Calculated properties

DFT-r2SCAN gives a sheet of PtSe₂Te₂Zr (+3% biaxial strain in its plane) an average nearest-neighbor distance of 2.635 Å, a thickness excluding van der Waals radii of 3.302 Å, a shortest Se–X distance (X in the first shell) of 2.566 Å and a d_max from Se to its first coordination shell of 2.684 Å. PET-OMat-S (machine-learned potential) gives Y2PdZnSn4 (P4/mmm) a stiffness matrix element C44 of 28.68 GPa.